DFT results

With PET-OMAD-S (machine-learned potential), we obtain for Si3Al5 (Cmmm) an E_form of 0.11 eV atom⁻¹.
With HSE06, we obtain for HfZrMoAu (P4mm) an E_form of -0.35 eV atom⁻¹.
Calculations on Cs3F2I (P-3m1) with PBEsol yield an E_form of -2.29 eV atom⁻¹.
Calculations on ZrSi4C2Ge3 (Imm2) with r²SCAN yield an E_form of 0.08 eV atom⁻¹.
Calculations on CdFe2SiP (I4mm) with PBEsol yield an E_form of -0.31 eV atom⁻¹.
Calculations on Au4AgIn (C2/m) with OFR2 yield an E_form of -0.11 eV atom⁻¹.
Calculations on Hg6SSeTe4 (P3m1) with LDA (remark: doubtful: it includes the strain energy of another functional's geometry) yield an E_form of -0.13 eV atom⁻¹.
With LDA, we obtain for Ir2SnGeSe8 (P-1) (remark: doubtful: it includes the strain energy of another functional's geometry) an E_form of -0.29 eV atom⁻¹.
With r2SCAN+D3(BJ)-ATM, we obtain for Ag2TeI4 (I4/m) an E_form of -0.39 eV atom⁻¹.
With optB88-vdW, we obtain for Y2Pt2Cu (Immm) an E_form of -1.03 eV atom⁻¹.
With r²SCAN, we obtain for Mo6GaGe (Pm-3) an E_form of -0.18 eV atom⁻¹.
With SCAN+rVV10, we obtain for Ga3AlN2As2 (Cm) (remark: doubtful: it includes the strain energy of another functional's geometry) an E_form of -0.35 eV atom⁻¹.
With HSE06, we obtain for Pt8Ga (I4/mmm) an E_form of -0.27 eV atom⁻¹.
Calculations on La2Zn2AlGa (Cm) with r2SCAN+SOC yield an E_form of -0.54 eV atom⁻¹.
With r²SCAN, we obtain for NiAs-type beryllium telluride an E_form of 0.10 eV atom⁻¹.
With optB88-vdW, we obtain for GaScSeTe2 (R-3m) (remark: doubtful: it includes the strain energy of another functional's geometry) an E_form of -0.81 eV atom⁻¹.